crystal	case	method	remark	result
an O vacancy near the interface of HfO2/SiO2 on Si(110)	2.0 Å into the amorphous SiO2 from interface 3, the second interface of SiO2 with HfO2, total charge +1, reaction: H in the O vacancy → the vacancy + H on a nearby anion	HSE06 hybrid DFT	one path at one site in one model; not checked against measurements	forward barrier 2.64 eV
regular O atom near the interface of SiO2 on the polar faces of 4H-SiC	0.9 Å into the amorphous SiO2 from interface 1, the Si face, (0001), of 4H-SiC against SiO2, total charge +1, reaction: H in a bond of the channel → H on the interface's O	HSE06 hybrid DFT	one path at one site in one model; the reactants have a lower arrangement; not checked against measurements	forward barrier 0.44 eV; reaction energy (final less initial state) -0.73 eV
arsenic dangling bond with two Ga back-bond neighbors near the interface between Al2O3 and As-terminated GaAs(001)	0.7 Å into the GaAs from interface 1, the upper As-terminated (001) face of GaAs against Al2O3, total charge 0, reaction: among the atoms of As-H + H2O, a step that breaks As-H and O-H and forms As-As, Al-O and H-H	HSE06 hybrid DFT	one path at one site in one model; a more direct path may be much lower; not checked against measurements	forward barrier 0.41 eV; reverse barrier 1.01 eV
Ge dangling bond with three Ge back-bonds in the near-interface region of Ge(001) covered by Al2O3	0.7 Å into the Ge from interface 1, the upper (001) face of Ge against Al2O3, total charge 0, reaction: among the atoms of Ge-H + HF, a step that breaks Ge-F, Ge-H, Ge-O, Al-O, O-Al and O-H and forms Ge-O, Ge-O, Ge-F, Al-O, Al-O, Al-F and H-H	HISS	one path at one site in one model; a more direct path may be much lower; an end point may not be fully relaxed; may include a change elsewhere in the stack; more than one step, with one saddle converged; the path dips below its start; not checked against measurements	forward barrier 1.66 eV
a regular Si-O bond near the interface of amorphous La2O3 on amorphous SiO2	2.7 Å into the amorphous SiO2 from interface 1, total charge 0, reaction: Si-O + HCl → Si-Cl + H-O	HISS	one path at one site in one model; may include a change elsewhere in the stack; not checked against measurements	forward barrier 3.14 eV; reverse barrier 3.78 eV; reaction energy (final less initial state) -0.65 eV
a Si dangling bond (backed by three Si) near the interface of Al2O3 on Si(001)	0.5 Å into the Si from interface 2, the lower (001) face of Si against Al2O3, total charge 0, reaction: Si-H → bare Si + H on a nearby anion	RPBE	one path at one site in one model; the same calculation in HSE06 missed its lab check	forward barrier 1.63 eV; reverse barrier 0.71 eV; reaction energy (final less initial state) 0.92 eV
gallium dangling bond back-bonded to three nitrogen atoms near the interface of SiO2 on polar Al0.25Ga0.75N faces	0.6 Å into the Al0.25Ga0.75N from interface 1, the metal face, (0001), of Al0.25Ga0.75N against SiO2, total charge 0, reaction: among the atoms of Ga-H + H′2, a step that breaks Ga-H and H-H and forms Ga-O and H-H	HISS	one path at one site in one model; a more direct path may be much lower; the H2 is bound to the site; not checked against measurements	forward barrier 0.81 eV
O vacancy near the interface of Al2O3 on cation-terminated In0.5Ga0.5As(001)	5.8 Å into the amorphous Al2O3 from interface 1, the upper cation-terminated (001) face of In0.5Ga0.5As against Al2O3, total charge 0, reaction: the O vacancy + H2 → 2 H on its cations	r²SCAN+rVV10	one path at one site in one model; the H2 is bound to the site; not checked against measurements	forward barrier 0.04 eV; reverse barrier 1.98 eV; reaction energy (final less initial state) -1.94 eV
interfacial Ge dangling bond (Si₂Ge back-bonds) at SiO2 on unstrained Si0.5Ge0.5(001)	0.9 Å into the Si0.5Ge0.5 from interface 1, total charge 0, reaction: Ge-H + H′2 → Ge-H′ + HH′	HISS	one path at one site in one model; HSE06 and r2SCAN have different tops; the same calculation in HSE06 missed its lab check	forward barrier 3.04 eV; reverse barrier 3.04 eV
native O atom near the interface of amorphous SiO2 on beta-Ga2O3(-201)	1.4 Å into the amorphous SiO2 from interface 1, total charge +1, reaction: among the atoms of O-H, a step that breaks Ga-O and O-H and forms O-H	HISS	one path at one site in one model; a more direct path may be much lower; not checked against measurements	forward barrier 0.69 eV
an O vacancy near the interface of SiO2 on Si0.75Ge0.25(001) strained to Si	2.0 Å into the amorphous SiO2 from interface 1, total charge 0, reaction: Si-Si + NH3 → Si-NH2 + H-Si	HISS	one path at one site in one model; an end point may not be fully relaxed; more than one step, with one saddle converged; not checked against measurements	forward barrier 0.86 eV
O vacancy near the HfO2/SiO2/Si0.5Ge0.5(001) interface (Si0.5Ge0.5 strained to Si)	0.3 Å into the Si0.5Ge0.5 from interface 1, the upper (001) face of Si0.5Ge0.5 against SiO2, total charge 0, reaction: Si-Si + H2O → Si-OH + H-Si	r2SCAN meta-GGA	one path at one site in one model; not checked against measurements	forward barrier 3.19 eV; reverse barrier 1.61 eV; reaction energy (final less initial state) 1.58 eV